DFT results

Formula  Space group  Case  Functional  Remark  Specific surface energy [J m⁻²]
Pt$_{2}$Cu$_{3}$  P4$_{2}$/m, No. 84  (001) surface plane, 7.6 Å film  vdW-DF-C09  doubtful: it includes the strain energy of another functional's geometry  2.40
LiCdBO$_{3}$ (lithium cadmium borate)  P$\bar{1}$, No. 2  (110) surface plane, 13.1 Å film  HSEsol  doubtful: it includes the strain energy of another functional's geometry  0.96
SrCa$_{2}$O$_{3}$  P$\bar{3}$m1, No. 164  (10$\bar{1}$0) surface plane, 9.0 Å film  r²SCAN  -  2.04
Ti4MoIr3  I4/mmm  (100) surface, 8.8 Å film  PET-OMAD-S (machine-learned potential)  -  2.39
CoPt$_{2}$  I4$_{1}$/amd, No. 141  (001) surface plane, 11.4 Å film  HSE  doubtful: it includes the strain energy of another functional's geometry  2.17
Cu$_{2}$HfSe$_{2}$Te  C2/m, No. 12  (110) surface plane, 11.5 Å film  r2SCAN+rVV10  doubtful: it includes the strain energy of another functional's geometry  0.70
SrMg$_{2}$PtGa  I4mm, No. 107  (100) surface plane, 8.7 Å film  GGA-PBEsol  -  0.92
Hf$_{3}$WC$_{4}$  C2/m, No. 12  (010) surface plane, 8.0 Å film  HISS  doubtful: it includes the strain energy of another functional's geometry  3.53
Zr$_{3}$TiAs$_{4}$  P3m1, No. 156  (11$\bar{2}$0) surface plane, 5.6 Å film  r²SCAN  -  1.50
Zr$_{4}$CoGa  P4/mcc, No. 124  (101) surface plane, 8.3 Å film  DFT-LDA  doubtful: it includes the strain energy of another functional's geometry  1.92
LaY$_{4}$Al$_{2}$  R$\bar{3}$m, No. 166  (10$\bar{1}$1) surface plane, 9.0 Å film  HSE  doubtful: it includes the strain energy of another functional's geometry  1.17
Ta4Mo3  R3m  (11-20) surface, 6.8 Å film  SevenNet-0 (machine-learned potential)  -  2.54
SrRh$_{2}$  P6$_{3}$/mmc, No. 194  (10$\bar{1}$0) surface plane, 4.7 Å film  r²SCAN  -  1.11
Cu2RhSe4  P2/m  (001) surface, 17.1 Å film  r2SCAN+D3(BJ)-ATM  -  0.66
SrCoSi  P4/nmm  (100) surface, 7.7 Å film  mBEEF  doubtful: it includes the strain energy of another functional's geometry  1.14
V8W  I4/mmm  (101) surface, 11.3 Å film  r2SCAN+D3(BJ)  -  3.43
Li2PtO3  C2/m  (010) surface, 4.5 Å film  r²SCAN  -  2.99
MnN (manganese mononitride)  I4/m, No. 87  (110) surface plane, 10.5 Å film  HSE12  doubtful: it includes the strain energy of another functional's geometry  0.96
In$_{2}$Se (diindium selenide)  P$\bar{3}$m1, No. 164  (10$\bar{1}$1) surface plane, 8.9 Å film  LDA (VWN)  doubtful: it includes the strain energy of another functional's geometry  0.49
Mn$_{2}$IrAl  F$\bar{4}$3m, No. 216  (110) surface plane, 4.1 Å film  GGA-PBEsol  -  2.56
Sc$_{3}$Ga$_{2}$N$_{5}$  Immm, No. 71  (010) surface plane, 4.4 Å film  r²SCAN  -  1.02
Ag$_{4}$Cu  P4/nmm, No. 129  (100) surface plane, 4.3 Å film  r²SCAN  doubtful: the cell's symmetry or starting geometry may have kept it from a lower structure  1.17
RhNi$_{3}$Al$_{4}$  P4/mmm, No. 123  (110) surface plane, 8.2 Å film  GGA-PBEsol  -  1.85
Sr$_{2}$Ag$_{2}$In  P4/mbm, No. 127  (101) surface plane, 9.4 Å film  HSE  doubtful: it includes the strain energy of another functional's geometry  0.58
W$_{4}$Rh$_{5}$Zn  P4/mmm, No. 123  (110) surface plane, 5.8 Å film  PET-MAD-S 1.6 (machine-learned potential)  -  3.15
Sc3BiS6  P21/m  (010) surface, 7.5 Å film  HSE  -  0.60
MnCo$_{4}$Ni$_{4}$  I4/mmm, No. 139  (100) surface plane, 11.1 Å film  HSE  doubtful: it includes the strain energy of another functional's geometry  2.02
Ti$_{6}$In$_{2}$N  P$\bar{3}$m1, No. 164  (10$\bar{1}$0) surface plane, 15.3 Å film  GGA-PBEsol  -  1.76
CoPt4Ni  P4/mmm  (101) surface, 10.5 Å film  GGA-PBEsol  -  2.34
V$_{5}$Mo  C2/m, No. 12  (110) surface plane, 11.0 Å film  MACE-MPA-0 (machine-learned potential)  -  2.83
W$_{7}$Co$_{6}$  R$\bar{3}$m, No. 166  (10$\bar{1}$1) surface plane, 8.1 Å film  EAM (force field)  -  2.60
Cs$_{4}$BeP$_{2}$  R$\bar{3}$m, No. 166  (11$\bar{2}$0) surface plane, 6.0 Å film  GGA-PBEsol  -  0.17